{"formula": "ordered Ba0.5Sr0.25Ca0.25", "sg": "No. 216", "case": "Ba_Sr^{0}, 32-atom cell", "xc": "DFT-r2SCAN", "average nearest-neighbor outward relaxation at the defect site [Å]": 0.029, "largest displacement magnitude among host-lattice atoms [Å]": 0.035}
{"formula": "WPdNi6", "sg": "No. 123", "case": "Va_Pd^{0}, 32-atom cell", "xc": "DFT-r2SCAN", "average nearest-neighbor outward relaxation at the defect site [Å]": -0.054, "largest displacement magnitude among host-lattice atoms [Å]": 0.055}
{"formula": "ordered InAs0.25Sb0.75", "sg": "No. 121", "case": "In_Sb^{0} (site 2 of 2), 32-atom cell", "xc": "DFT-r2SCAN", "average nearest-neighbor outward relaxation at the defect site [Å]": 0.019, "largest displacement magnitude among host-lattice atoms [Å]": 0.094}
{"formula": "MgAuF5", "sg": "No. 2", "case": "Va_Mg^{0}, 28-atom cell", "xc": "DFT-r2SCAN", "average nearest-neighbor outward relaxation at the defect site [Å]": 0.018, "largest displacement magnitude among host-lattice atoms [Å]": 0.382}
{"formula": "Co2PtNi3", "sg": "No. 12", "case": "Pt_Co^{0} (next to 6 Co and 6 Ni), 36-atom cell", "xc": "DFT-PBEsol", "average nearest-neighbor outward relaxation at the defect site [Å]": 0.061, "largest displacement magnitude among host-lattice atoms [Å]": 0.065}
{"formula": "Ti8C4NO3", "sg": "No. 166", "case": "N_C^{0} (site 2 of 2), 32-atom cell", "xc": "DFT-r2SCAN", "average nearest-neighbor outward relaxation at the defect site [Å]": 0.009, "largest displacement magnitude among host-lattice atoms [Å]": 0.033}
{"formula": "Na4TcO5", "sg": "No. 79", "case": "Va_O^{0} (5-fold site), 30-atom cell", "xc": "DFT-r2SCAN", "average nearest-neighbor outward relaxation at the defect site [Å]": 0.210, "largest displacement magnitude among host-lattice atoms [Å]": 0.210}
{"formula": "MgTi2Pt2CuZn2", "sg": "P-4m2", "case": "neutral Cu-on-Ti antisite, 32-atom cell", "xc": "DFT-r2SCAN", "average nearest-neighbor outward relaxation at the defect site [Å]": -0.028, "largest displacement magnitude among host-lattice atoms [Å]": 0.303}
{"formula": "Sr5Au2Ga", "sg": "No. 69", "case": "Va_Ga^{0}, 32-atom cell", "xc": "DFT-r2SCAN", "average nearest-neighbor outward relaxation at the defect site [Å]": 0.083, "largest displacement magnitude among host-lattice atoms [Å]": 0.176}
{"formula": "LaYO3", "sg": "No. 187", "case": "Va_O^{0}, 30-atom cell", "xc": "DFT-r2SCAN", "average nearest-neighbor outward relaxation at the defect site [Å]": 0.090, "largest displacement magnitude among host-lattice atoms [Å]": 0.105}
{"formula": "Ti3AgAl4", "sg": "No. 10", "case": "Va_Ti^{0} (next to 8 Al and 4 Ti), 32-atom cell", "xc": "DFT-r2SCAN", "average nearest-neighbor outward relaxation at the defect site [Å]": -0.021, "largest displacement magnitude among host-lattice atoms [Å]": 0.050}
{"formula": "MnHgSe2", "sg": "No. 194", "case": "Va_Hg^{0}, 32-atom cell", "xc": "DFT-r2SCAN", "average nearest-neighbor outward relaxation at the defect site [Å]": 0.001, "largest displacement magnitude among host-lattice atoms [Å]": 0.022}
{"formula": "In2AlAs3", "sg": "No. 186", "case": "As_In^{0} (site 2 of 2), 36-atom cell", "xc": "DFT-r2SCAN", "average nearest-neighbor outward relaxation at the defect site [Å]": -0.006, "largest displacement magnitude among host-lattice atoms [Å]": 0.055}
{"formula": "Ge2Bi2S2Te3", "sg": "R3m", "case": "neutral Te vacancy (next to 6 Bi), 36-atom cell", "xc": "r²SCAN+rVV10", "average nearest-neighbor outward relaxation at the defect site [Å]": -0.153, "largest displacement magnitude among host-lattice atoms [Å]": 0.265}
{"formula": "YRuZn4", "sg": "No. 216", "case": "Y_Zn^{0}, 24-atom cell", "xc": "DFT-r2SCAN", "average nearest-neighbor outward relaxation at the defect site [Å]": 0.139, "largest displacement magnitude among host-lattice atoms [Å]": 0.159}
{"formula": "La2CuIn7", "sg": "No. 99", "case": "Va_In^{0} (site 2 of 5), 30-atom cell", "xc": "DFT-r2SCAN", "average nearest-neighbor outward relaxation at the defect site [Å]": -0.567, "largest displacement magnitude among host-lattice atoms [Å]": 2.097}
{"formula": "YNiBi", "sg": "No. 119", "case": "Ni_Bi^{0}, under +2% of biaxial strain in the (001) plane, 24-atom cell", "xc": "DFT-PBEsol", "average nearest-neighbor outward relaxation at the defect site [Å]": 0.000, "largest displacement magnitude among host-lattice atoms [Å]": 0.118}
{"formula": "Mg6GaSn", "sg": "No. 123", "case": "Ga_Mg^{0} (next to 8 Mg and 4 Sn), 32-atom cell", "xc": "DFT-r2SCAN", "average nearest-neighbor outward relaxation at the defect site [Å]": -0.021, "largest displacement magnitude among host-lattice atoms [Å]": 0.056}
{"formula": "CrCo5As", "sg": "No. 123", "case": "Cr_As^{0}, 28-atom cell", "xc": "DFT-PBEsol", "average nearest-neighbor outward relaxation at the defect site [Å]": -0.031, "largest displacement magnitude among host-lattice atoms [Å]": 0.036}
{"formula": "NbMoO4", "sg": "No. 119", "case": "Mo_Nb^{0}, 30-atom cell", "xc": "DFT-r2SCAN", "average nearest-neighbor outward relaxation at the defect site [Å]": 0.008, "largest displacement magnitude among host-lattice atoms [Å]": 0.078}
{"formula": "Mg4Ta3TiN8", "sg": "No. 166", "case": "Ti_Mg^{0} (site 1 of 2), 32-atom cell", "xc": "DFT-r2SCAN", "average nearest-neighbor outward relaxation at the defect site [Å]": -0.040, "largest displacement magnitude among host-lattice atoms [Å]": 0.052}
{"formula": "Al7As2Sb5", "sg": "Cm", "case": "neutral Al vacancy (site 2 of 7), 42-atom cell", "xc": "DFT-r2SCAN", "average nearest-neighbor outward relaxation at the defect site [Å]": -0.203, "largest displacement magnitude among host-lattice atoms [Å]": 0.259}
{"formula": "ordered Zr0.8Ti0.2N", "sg": "No. 87", "case": "Va_Zr^{0}, 30-atom cell", "xc": "DFT-r2SCAN", "average nearest-neighbor outward relaxation at the defect site [Å]": 0.089, "largest displacement magnitude among host-lattice atoms [Å]": 0.179}
{"formula": "MnFeAl2", "sg": "Fm-3m", "case": "neutral Fe-on-Al antisite, 32-atom cell", "xc": "DFT-r2SCAN", "average nearest-neighbor outward relaxation at the defect site [Å]": -0.003, "largest displacement magnitude among host-lattice atoms [Å]": 0.023}
{"formula": "Hf2CoCu3Al2", "sg": "No. 156", "case": "Va_Co^{0}, 32-atom cell", "xc": "DFT-r2SCAN", "average nearest-neighbor outward relaxation at the defect site [Å]": 0.018, "largest displacement magnitude among host-lattice atoms [Å]": 0.100}
{"formula": "Pt4S4Se3Te", "sg": "No. 6", "case": "Va_Pt^{0} (site 3 of 4), 24-atom cell", "xc": "r²SCAN+D3(BJ)", "average nearest-neighbor outward relaxation at the defect site [Å]": -0.235, "largest displacement magnitude among host-lattice atoms [Å]": 1.930}
{"formula": "ordered InAs0.375Sb0.625", "sg": "No. 160", "case": "Va_Sb^{0} (site 4 of 5), 48-atom cell", "xc": "DFT-r2SCAN", "average nearest-neighbor outward relaxation at the defect site [Å]": -0.385, "largest displacement magnitude among host-lattice atoms [Å]": 0.605}
{"formula": "Hf2SnGeO8", "sg": "Pmmm", "case": "neutral Hf vacancy (site 2 of 3), 24-atom cell", "xc": "DFT-r2SCAN", "average nearest-neighbor outward relaxation at the defect site [Å]": 0.135, "largest displacement magnitude among host-lattice atoms [Å]": 0.194}
{"formula": "Ba2GeBi5", "sg": "I4mm", "case": "neutral Bi vacancy (5-fold site), 32-atom cell", "xc": "DFT-r2SCAN", "average nearest-neighbor outward relaxation at the defect site [Å]": 0.213, "largest displacement magnitude among host-lattice atoms [Å]": 0.652}
{"formula": "Sn4BiTe5", "sg": "No. 166", "case": "Bi_Te^{0} (site 1 of 3), 30-atom cell", "xc": "DFT-r2SCAN", "average nearest-neighbor outward relaxation at the defect site [Å]": -0.058, "largest displacement magnitude among host-lattice atoms [Å]": 0.059}
{"formula": "La3SnSb2", "sg": "No. 71", "case": "Sn_Sb^{0}, 30-atom cell", "xc": "DFT-r2SCAN", "average nearest-neighbor outward relaxation at the defect site [Å]": 0.033, "largest displacement magnitude among host-lattice atoms [Å]": 0.041}
{"formula": "Hf2Ta2S5Se3", "sg": "No. 156", "case": "S_Se^{0} (site 2 of 3), 36-atom cell", "xc": "r²SCAN+D3(BJ)", "average nearest-neighbor outward relaxation at the defect site [Å]": -0.030, "largest displacement magnitude among host-lattice atoms [Å]": 0.032}